When Mn2BiSbSe4I2 (Cm) is calculated with MACE-MPA-0 (machine-learned potential), the enthalpy of formation is -0.46 eV atom⁻¹.
When W3MoSe4Te4 (P3m1) is calculated with rev-vdW-DF2, the lattice parameter a is 3.417 Å and the c-axis length is 27.19 Å.
When monoclinic Sb6SSe4Te4 (Cm) is calculated with HSE06@PBE, the calculated direct band gap is 0.428 eV.
We ran PET-OMat-S (machine-learned potential) on cubic AlB3P4 (P-43m) and found that its enthalpy of formation is -0.22 eV atom⁻¹.
We ran DFT-PBEsol on orthorhombic HfNb2VO8 (Pmmm) and found that its calculated band gap is 0.00 eV.
We ran DFT-PBE on Na(Hf) in trigonal HfTi2C3 (P-3m1) (1 in 4) and found that its energy of substitution is 7.12 eV.
We ran DFT-PBEsol on Al(Sc)^0 in tetragonal Sc2AlN3 (I4/mmm) (30-atom cell, from the pure elements) (remark: doubtful: it includes the strain energy of another functional's geometry) and found that its formation energy is 1.99 eV.
When Bi(Pt) in orthorhombic RhPtO4 (Cmmm) (1 in 4) is calculated with DFT-PBE, the lattice parameter a is 6.544 Å, the cell length b is 6.544 Å, the c-axis length is 3.200 Å, the average bond length at the dopant site (6 nearest neighbors) is 2.147 Å and the per-atom volume change ΔV/V0 is 4.343 %.
When V(In)^0 in Zr2InC MAX phase (32-atom cell, from the pure elements) is calculated with DFT-PBE (remark: doubtful: it includes the strain energy of another functional's geometry), the formation energy is 2.49 eV.
We ran hybrid DFT (HSE06) on triclinic Na2H6SeSO10 (P1) and found that its calculated largest eigenvalue gap in the neighborhood of the Fermi level is 6.141 eV and its calculated energy separation between the highest filled and lowest empty states is 6.141 eV.
When PdPt3As8 (R-3) is calculated with DFT-PBEsol, the enthalpy of formation is -0.49 eV atom⁻¹.
When monoclinic PtNiAl2 (P21) is calculated with PET-OMat-S (machine-learned potential), the lowest zone-centre optic mode frequency (negative when imaginary) is 103.4 cm⁻¹.
We ran rigid-ion Morse (force field) on tetragonal SrCaTi2O6 (I-42m) and found that its average volume per atom is 11.7 Å^3/atom.
When monoclinic SnGeSi2O8 (C2) is calculated with DFT (r2SCAN), the average volume per atom is 15.1 Å^3/atom.
When trigonal Sr2CaF6 (P-3m1) is calculated with GLLB-SC, the average electron effective mass is 0.58 m_0.
We ran DFT-PBEsol on the (110) surface of rock-salt yttrium monobismuthide (13.2 Å film) and found that its mean distance to the closest neighbouring atom is 3.078 Å, its height difference between the highest and lowest nuclei in the film is 11.49 Å and its shortest nearest-neighbor distance is 2.999 Å.